orthorhombic lanthanum titanium trioxide was studied in r2SCAN+U, where its average spin moment per Ti atom including induced moments equals 1 μ_B.

Within DFT (r2SCAN), tetragonal V2CrNiIr2Al2 (#115) is found to have an average spin moment per V atom including induced moments of 1.17 μ_B and an average spin moment per Cr atom including induced moments of 1.34 μ_B.

Within r2SCAN+U, monoclinic K2Cr(CO3)(PO4) (#11) is found to have an average spin moment per Cr atom including induced moments of 3 μ_B.

o-erbium manganite was studied in r2SCAN+U, where its average spin moment per Mn atom including induced moments equals 4 μ_B.

tetragonal Hf2Co2Ir (#127) was studied in DFT (r2SCAN), where its average spin moment per Co atom including induced moments equals 0.64 μ_B.

Within r2SCAN+U+rVV10, monoclinic MnFeCl4 (#12) is found to have an average spin moment per Mn atom including induced moments of 5 μ_B and an average spin moment per Fe atom including induced moments of 4 μ_B.

Cs2VBr4F2 (C2/m) was studied in r2SCAN+U+rVV10, where its average spin moment per V atom including induced moments equals 1 μ_B.

Mn2FeSbO6 (P21/c) was studied in DFT (r2SCAN), where its average spin moment per Mn atom including induced moments equals 4.92 μ_B and its average spin moment per Fe atom including induced moments equals 4.85 μ_B.